Calculated properties

[MS2] BaTaSbO₆ in P312 (remark: doubtful: it includes the strain energy of another functional's geometry): formation energy = -2.5 eV/atom
[r2SCAN+SOC] La₂Cu₃Al in P6₃/mmc (remark: doubtful: it includes the strain energy of another functional's geometry): formation energy = -0.3 eV/atom